{"formula": "Ti2InN", "sg": "P63/mmc", "case": "C substituting for N, 1 in 8", "xc": "DFT-PBEsol", "lattice constant a [Å]": 3.069, "lattice constant c [Å]": 13.85, "doped-site bond distance d_avg, averaged over the 6 nearest neighbours [Å]": 2.093, "volumetric strain based on volume per atom [%]": 0.740}